gas-phase protolysis Ru(CH2CHCH2)2(cod) + HI → Ru(CH2CHCH2)(cod)I + CH3CHCH2, cod: 1,5-cyclooctadiene by r2SCAN-D4//ωB97X-D3(BJ) (remark: the same calculation in ωB97M-V missed its lab check on activation energies) -> enthalpy of the singlet transition state for step 2 of 2 relative to the separated reactants at 298 K 28.1 kJ/mol
Mo(110) with a terrace I density of 0.9 per nm², etch step *MoI + *I → MoI2(g) (the Mo is an adatom, and takes I from the terrace), simulation cell with a 1.12 nm² cross-section parallel to the surface by r2SCAN+rVV10 -> Bader charge of the reacting Mo atom at the transition state 0.10 e, Bader charge of the reacting I atom at the transition state -0.48 e
RuTi (space group Pm-3m), manganese impurity atoms dissolved, Δμ_i ≤ 0 and vacancy E_f ≥ 0 as the only bounds on the rich limits, no limits from other compounds by RPBE on r2SCAN geometries (remark: the same calculation in r2SCAN missed its lab check; may not be converged with the cell's size; this route is in doubt) -> equilibrium activation energy Q for diffusion via Ti vacancies in the Ru-rich limit, measured from its lowest-energy site 4.53 eV, Q (V_Ti mechanism, equilibrium, Ti-rich, from the most stable site) 8.13 eV
the aqueous conversion of [Ti(C2O4)3]²⁻ (distorted octahedral, singlet, ligand bound by 6 carboxyl O) to [Ti(C2O4)3(H2O)]²⁻ (capped octahedral, singlet, ligand bound by 6 carboxyl O), balanced by liquid water; ligand, in any protonation state: oxalate by PBE0-D3(BJ)/SMD//B3LYP-D4 with no outer waters (remark: not checked against measurements) -> standard free energy change ΔG° at 25 °C 37.3 kJ/mol
bare Ir(111) surface, ordered monolayer of the sulfonic acid C18H38O3S (R-SO3H → RSO3* + ½ H2, R = octadecyl), 4.49 × 10¹⁴ molecules/cm², 2 per cell by rev-vdW-DF2 (remark: not checked against measurements; a thicker slab probably binds a little more strongly) -> per-molecule reaction energy ΔE_r (from the uncoated surface and gaseous reactant, ΔE_r < 0 favorable) -2.43 eV, grafting energy per unit area from the vapour onto the ungrafted surface (negative = favourable) -10.9 eV/nm²
sapphire (Al2O3), nitrogen at the oxygen position next to zirconium at the aluminum position (N(O)–Zr(Al)), charge +1, spin 1/2, about C1 symmetry, nucleus: O with 3 Al at 1.85 to 2.01 Å and 1 Zr at 1.97 Å, 4.07 Å from the atom with the most spin by DFT-HSE06 -> isotropic ¹⁷O hyperfine constant A_iso -4.81 MHz, anisotropic ¹⁷O hyperfine coupling constant b (A∥ = a + 2b) -3.00 MHz, electric quadrupole interaction constant eQV_zz/h of O-17 2.37 MHz, quadrupolar asymmetry parameter η_Q 0.81, spin density integrated over the atom's Voronoi cell 0.015 electrons, local s-channel spin population (PAW-sphere projection) 0.001 electrons
atomic Ni adsorbed on Ni-terminated δ-Ni2Si(100) (axes b < a < c) precovered with 8.6 SiCl per nm², 1.05 nm² cell by RPBE//rev-vdW-DF2 (remark: the same calculation in rev-vdW-DF2 missed its lab check on clean surfaces; the layer rearranges into a lower form than its reference) -> E_form relative to bulk Ni -0.37 eV, shift in adsorption energy vs. the clean surface (positive if weaker) -0.30 eV
gaseous AsO(OH)2, name: dihydroxooxoarsenic by binary-encounter-Bethe (BEB) theory on G0W0 levels//ωB97X-D3(BJ) (remark: this method missed its lab check) -> maximum total ionisation cross section by electron impact 8.77 Å²